Calculated properties

InSb (space group F-43m) doped with 4.5×10²⁰ cm⁻³ Pb occupying 3.12% of the In sublattice (periodic array of neutral dopants, at the undoped r2SCAN+rVV10 lattice, no spin-orbit coupling) was studied in TASK on r2SCAN geometries (remark: not checked against measurements), where its calculated undoped host band gap equals 0.403 eV.
Sb-substituted ScSi(010) (Sc-terminated, one Sc → Sb, site depth 2.6 Å) (axes c < a < b) was studied in BEEF-vdW on rescaled rev-vdW-DF2 geometries (remark: the same calculation in rev-vdW-DF2 missed its lab check on pure metals), where its substitutional incorporation energy (Sb source: gaseous SbH$_{3}$ minus 3/2 H$_{2}$, Sc sink: crystalline Sc) equals 1.76 eV and its seg. energy (ref. like site at depth 4.8 Å, negative favors this site) equals -0.21 eV.